* MgZnO<sub>2</sub> [P3m1, trigonal]: r2SCAN lattice thermal conductivity along a at 300 K by the Boltzmann equation in r2SCAN 51.38 W/(m K), lattice thermal conductivity along b at 300 K by the Boltzmann equation in r2SCAN 51.38 W/(m K), lattice thermal conductivity along c at 300 K by the Boltzmann equation in r2SCAN 36.14 W/(m K), free path beyond which half of the heat is carried at 300 K by the Boltzmann equation in r2SCAN 85.8 nm, mean lattice thermal conductivity with one isotope of each element at 300 K by the Boltzmann equation in r2SCAN 50.44 W/(m K), share of the heat-carrying phonons' scattering that is by four-phonon collisions at 300 K by the Boltzmann equation in r2SCAN 7.0 %
* Y2ScN3 [P-3m1]: DD-RSH-CAM with spin-orbit coupling calculated excess of the least direct gap over the band gap by DD-RSH-CAM 0.62 eV